Computed values

formula & system & theory & remark & result \\
\hline
an O vacancy with added 2 H near the interface of amorphous Al2O3 on ZnO(11-20) & 0.5 Å into the amorphous Al2O3 from interface 1 & HSE & one site in one model; a lower structure may be missing; the passivant doesn't stay bonded at the defect; not checked against measurements & binding energy (positive if bound) relative to 2 free H atoms (Fermi level at the VBM of ZnO) 7.40 eV \\
V_O + 2 H near the amorphous HfO$_{2}$/amorphous SiO$_{2}$ interface, model 2 & a-HfO$_{2}$ side of interface 1, d = 0.3 Å & HISS & one site in one model; not checked against measurements & binding energy (positive if bound) relative to 2 free H atoms (charge +1 before and after) 4.36 eV; binding energy (positive if bound) relative to 2 free H atoms (charge 0 before and after) 5.33 eV; binding energy (positive if bound) relative to 2 free H atoms (Fermi level at the CBM of amorphous HfO2) 5.33 eV \\